Au at the Σ13 (320)[001] symmetric tilt grain boundary in fcc Cu, areal solute density 1/0.69 nm⁻²
functional: PBEsol
remark: only its sign in r2SCAN was checked against measurements
Rice-Wang change in cleavage work per impurity atom (negative when embrittling), impurity left in place on cleavage: 0.10 eV